Simulation summary

Task: estimate the r²SCAN result for wurtzite AlN with Mg on 6.25% of the cation sites and W on 2.08% of the cation sites (stress-free, one quasi-random Al44Mg3WN48 cell, single domain) (remark: not checked against measurements).
Answer: elastic constant C11 381 GPa, elastic constant C12 135 GPa, elastic constant C13 106 GPa, elastic constant C33 336 GPa and elastic constant C44 116 GPa

Task: estimate the r²SCAN result for an O atom (bonded to 3 In and 1 Zn; 3.45 Å from the defect) at interstitial H (charge -1; as a hydroxyl; nearest metals Zn at 2.5 Å, Zn at 2.6 Å, In at 2.6 Å, In at 2.6 Å and In at 2.8 Å) in a-InZnO (In:Zn = 2:1) (remark: such values missed their lab check; a learned potential made the glass; it may ionize in a larger cell; metals trap two of the electrons, and in HSE06 such forms are almost never as stable as charge +1; includes a lasting rearrangement of the glass).
Answer: ¹⁷O quadrupolar coupling constant C_Q 2.43 MHz and electric field gradient asymmetry parameter 0.83

Q: What does r2SCAN+rVV10//rev-vdW-DF2 give for AlH2(N(CH3)2) adsorbed on Al-terminated θ-CuAl2(001) (remark: the same calculation in rev-vdW-DF2 missed its lab check; some starts fell apart, so it may be short-lived)?
A: The energy of adsorption (negative = exothermic) is -2.57 eV and the ΔEf [Al(s), CH4(g), NH3(g), H2(g) reference] is 0.18 eV.

Q: What does HSE06 (partly with r2SCAN force constants) + T-matrix and Boltzmann transport give for Ca_{Ga} in ZnInGaO4 (space group R3m) (ordered structure, -1 charge state, defect concentration 1×10²⁰ cm⁻³, electron-phonon scattering neglected) (remark: the same calculation in r2SCAN missed its lab check on dopants that give free carriers; the defect's scattering is probably a little low; the real, disordered material conducts heat much less well)?
A: The average inverse relaxation time for phonon-defect scattering at 0.5 THz is 0.0082 ns⁻¹, the average inverse relaxation time for phonon-defect scattering at 1 THz is 0.12 ns⁻¹, the average inverse relaxation time for phonon-defect scattering at 1.5 THz is 0.65 ns⁻¹, the average inverse relaxation time for phonon-defect scattering at 2 THz is 3.5 ns⁻¹, the average inverse relaxation time for phonon-defect scattering at 3 THz is 41 ns⁻¹ and the average inverse relaxation time for phonon-defect scattering at 4 THz is 32 ns⁻¹.

Task: estimate the HSE06 on r2SCAN+rVV10 geometries result for a freestanding HfO2 membrane with (110) faces and 8 cation layers, derived from the monoclinic P21/c polymorph (with 1 NH in place of 1 O per face in a 38 Å² surface unit cell) (remark: not checked against measurements).
Answer: surface energy γ (mean of both faces, relative to the crystal and free NH3 and H2O at 0 K) 2.0 J m-2, total energy referenced to the monoclinic (P21/c) bulk crystal and isolated NH3 and H2O at T = 0 K 582.7 meV per cation and energy per O-to-NH exchange on the clean film by reaction with NH3 and loss of H2O (products minus reactants) 1.093 eV

Q: What does HSE06 give for P on Si's site in Si2N2O (space group Cmc21) (charge 0, spin 1/2, about C1 symmetry, nucleus: O with 2 Si at 1.61 Å, 3.82 Å from the atom with the most spin) (remark: this charge is never the stable one)?
A: The smallest-magnitude principal value of the ¹⁷O hyperfine tensor is -6.50 MHz, the intermediate-magnitude principal value of the ¹⁷O hyperfine tensor is -6.79 MHz, the ¹⁷O HFC principal value Aii (greatest in magnitude) is -8.55 MHz and the core-polarisation term of the isotropic ¹⁷O HFCC is 0.29 MHz.

Task: estimate the PBEsol ΔSCF on r2SCAN+rVV10 geometries result for a surface Ru atom (bonded to 6 Al and 4 Ru, and to F of the adsorbate; level with the adsorbate-free surface's top heavy atom; one of 2 alike) beside reacted SF6 (split into F3S (on Ru), 2 × F (on Al and Ru) and F (on Al)) on clean RuAl(110) slab (adsorbate coverage of 1.00 per nm²) (remark: its lab check passed, but had no case like this; other products may be lower).
Answer: ΔEB(Ru 3d5/2) relative to the substrate line -0.08 eV

Q: What does r²SCAN give for a Si DB backed by three O atoms near the Si(111)/SiO2 interface (4.8 angstroms inside the SiO2 (amorphous) from interface 2) (remark: one site in one model; one charge is only metastable; the same calculation in HSE06 missed its lab check)?
A: The E(+1/0) − EV, with EV of Si is -0.34 eV.

Task: estimate the HSE06 on r2SCAN geometries result for a Ga atom (bonded to 5 O; to 4 O without the defect; 3.21 Å from the defect) at an O vacancy (charge 0; the missing O was bonded to 1 In and 2 Ga; nearest metals Ga at 1.6 Å, Ga at 1.8 Å, In at 2.2 Å, Ga at 3.2 Å and Ga at 3.5 Å) in a-InGaO (In:Ga = 1:2) (remark: such values missed their lab check; a learned potential made the glass).
Answer: NQCC C_Q for Ga-71 16.9 MHz

Q: What does r²SCAN give for the polar Pca2₁ phase of HfO2 with 6.25 cat.% In and 6.25 cat.% Ta (mechanically free, single Hf28In2Ta2O64 SQS, monodomain, long axis as 1, polarization as 3, sign of P taken from the fluorite reference) (remark: not checked against measurements)?
A: The d33 piezoelectric coefficient is -1.6 pm/V, the d31 piezoelectric coefficient is -5.0 pm/V, the d32 piezoelectric coefficient is -1.4 pm/V, the d15 piezoelectric coefficient is -3.7 pm/V, the d24 piezoelectric coefficient is 6.6 pm/V and the effective piezoelectric coefficient d33,f of a clamped film along c is -3.33 pm/V.

Q: What does scalar-relativistic r2SCAN give for a pair of neutral Ar and Os atoms in vacuum (different orbitals for different spins, lowest state found)?
A: The excess of α over β electrons at an interatomic distance of 1.3 Å is 2, the excess of α over β electrons at an interatomic distance of 1.4 Å is 2, the excess of α over β electrons at an interatomic distance of 1.5 Å is 2, the excess of α over β electrons at an interatomic distance of 1.6 Å is 2, the excess of α over β electrons at an interatomic distance of 1.8 Å is 2 and the excess of α over β electrons at an interatomic distance of 2 Å is 4.

Q: What does B3LYP-D4/C-PCM give for the first transition state in the aqueous cleavage of the B-N bond of B(OH)2-NHBH2 (a cluster model of boron nitride) by water (helped by H3PO4) (3 further explicit waters, etchant at 1 mol/L, associative path; at this point: B-O forms)?
A: The B–N_LG distance (LG: leaving group) is 1.473 angstrom, the unsigned wavenumber of the imaginary mode is 219 1/cm, the bond-forming B–O distance is 1.990 angstrom and the bond angle between the attacking and departing groups is 99 degrees.

Q: What does HSE06 on r2SCAN+rVV10 geometries give for Pca2₁ Hf0.5Zr0.5O2:N (3.12% anion-site substitution, 1.56% of O sites vacant for charge compensation) (zero stress, single Hf16Zr16O61N2 SQS, lowest-energy unconstrained switching path found, 32 f.u. reversed)?
A: The calculated E_gap (at the transition state) is 4.9 eV.

Q: What does RPBE-D3//r2SCAN+rVV10 give for SiHCl3 adsorbed on the clean anatase TiO2(101) surface (coverage 0.86 per nm², reacted: split into SiHCl2 (on O and Ti) and Cl (on Ti), 1 Si-Cl bond opened) (remark: not checked against measurements; other products may be lower)?
A: The reactive adsorption energy relative to the gas-phase molecule (negative = exothermic) is -1.30 eV.

Task: estimate the ωB97M-V/SMD//B3LYP-D4 result for the aqueous cleavage of the Ta-O bond of TaO(OH)2-OTaO(OH)2 (a cluster model of Ta2O5) by acid hydrolysis with H3O⁺ (4 further explicit waters, etchant at 1 mol/L, hydrolysis) (remark: this method missed its lab check; the change with temperature is unreliable; the metal has fewer neighbors than in many solids, so may react far more easily than its film; the metal may hold too few waters; ωB97M-V's barriers on metals are below measured ones; forms with a further bridge, which can be much lower, were left out).
Answer: Gibbs free energy barrier at 80 °C (largest rise from the reactants or any preceding minimum) 71.4 kJ/mol, log10 of the pseudo-first-order Eyring rate constant per bond in s⁻¹ at 80 °C and 1 mol/L etchant 2.3, Gibbs free energy barrier at 160 °C (largest rise from the reactants or any preceding minimum) 72.3 kJ/mol and log10 of the pseudo-first-order Eyring rate constant per bond in s⁻¹ at 160 °C and 1 mol/L etchant 4.2

Task: estimate the r2SCAN+SOC + Boltzmann transport with a constant mean free path result for NiAs-type IrSn (relaxed using the r2SCAN functional) (remark: the same calculation in r2SCAN missed its lab check).
Answer: apparent carrier concentration from the magnitude of the mean Hall coefficient at 295 K 7.69 ×10²² cm⁻³ and Hall mobility per nanometre of carrier mean free path (T = 295 K) 0.712 cm²/(V s)